Computed values

SevenNet-l3i5 (machine-learned potential) gives the (0 0 1) surface plane of magnesium zirconium titanium oxide (MgZrTiO5) (#12) (10.2 Å film) a specific surface energy of 1.33 J/m².